formula & space group & functional & volumetric heat of formation (RPA, exothermic positive) [kJ/cm³] \\
\hline
Li2Pd6B & P4/mmm & derived from r2SCAN and from the RPA on formation and cohesion (on r2SCAN's orbitals) & 3.31 \\
wurtzite CdSe & - & derived from r2SCAN+rVV10 and from the RPA on formation and cohesion (on r2SCAN's orbitals) & 4.13 \\
Zr$_{2}$Ir$_{6}$B (zirconium iridium boride) & Fm$\bar{3}$m & derived from r2SCAN and from the RPA on formation and cohesion (on r2SCAN's orbitals) & 9.33 \\